Computed values

Q: What does r²SCAN+rVV10 give for CaSnS$_{2}$ (space group I4$_{1}$/amd, no. 141)?
A: The density is 3.90 g/cm3, the energy above the lowest-energy combination of other phases is 62 meV per atom and the cohesive energy is 4.38 eV/atom.

Q: What does r²SCAN give for InTa$_{2}$S$_{4}$ (space group Pmm2, no. 25)?
A: The density is 6.50 g/cm3, the energy above the lowest-energy combination of other phases is 18 meV per atom, the cohesive energy is 5.39 eV/atom and the N(E$_{F}$) is 0.36 per eV per atom.